Simulation summary

ZrTi3S8 (space group Cmmm)
functional: GFN1-xTB (tight binding)
remark: doubtful: it relaxed to a cell whose proportions differ from the given one's by over 8%
mean atomic volume: 19.2 Å^3/atom